Computed values

| compound | symmetry | theory | result |
|---|---|---|---|
| Zn2TiWO6 (zinc titanium tungsten oxide) | R3 | HSE06 | largest unsigned sphere-projected magnetic moment among tungsten sites 0.88 μB |
| Cs3Tl3VBr8 (cesium thallium vanadium bromide) | R-3m | HSE06 | largest unsigned sphere-projected magnetic moment among vanadium sites 2.64 μB |
| K3Ni2Cl7 | I4/mmm | HSE06 | largest unsigned sphere-projected magnetic moment among nickel sites 1.66 μB |
| Ag5Ni2F12 (silver nickel fluoride) | C2/m | HSE06 | largest unsigned sphere-projected magnetic moment among nickel sites 1.74 μB; largest unsigned sphere-projected magnetic moment among silver sites 0.60 μB |
| VO2(M1) | P21/c | HSE06 | largest unsigned sphere-projected magnetic moment among vanadium sites 0.80 μB |
| Mg(VO)4(PO4)4 | P1 | HSE06 | largest unsigned sphere-projected magnetic moment among vanadium sites 0.73 μB; largest unsigned sphere-projected magnetic moment among oxygen sites 0.10 μB |
| Cr2UVO8 (chromium uranium vanadium oxide) | Cmmm | HSE06 | largest unsigned sphere-projected magnetic moment among chromium sites 2.44 μB; largest unsigned sphere-projected magnetic moment among vanadium sites 0.86 μB; largest unsigned sphere-projected magnetic moment among uranium sites 0.13 μB |
| thortveitite-type Mn2P2O7 | C2/m | HSE06 | largest unsigned sphere-projected magnetic moment among manganese sites 4.27 μB |